First-principles data

* KGdF4 in P4/mmm, no. 123: r²SCAN E_f -3.9 eV atom⁻¹